Computed values

With r2SCAN+U+rVV10, we obtain for CoSbF6 (P-1) a V/N of 14.1 Å^3/atom.

With r2SCAN+U, we obtain for CaTiP2O6 (P-1) a V/N of 12.9 Å^3/atom.